DFT results

crystal & symmetry & case & method & result & lab value \\
\hline
Hf2TiSe6 & C2/m & +1% uniaxial strain along [010], other dimensions held & HSE06+D3 & calculated smallest direct gap 0.774 eV; energy relative to the unstrained cell 0.823 meV/atom; uniaxial stress, positive in tension 1.194 GPa & - \\
monoclinic MgIn$_2$Se$_2$Te$_2$ & C2 & (001) in-plane biaxial strain of -3.6% & DFT (LDA) & calculated smallest direct gap 0.765 eV & - \\
InSb & P42/mnm & - & DFT-HSE06 & calculated smallest direct gap 0.322 eV & InSb (sphalerite, F-43m): band gap = 0.17 eV (300 K, direct) \\
tetragonal Ag$_3$CuY$_4$Te$_8$ & P$\bar{4}$ & same cell size and shape as Ag$_3$CuIn$_4$Te$_8$ & DFT-HSE06 & calculated smallest direct gap 2.349 eV & - \\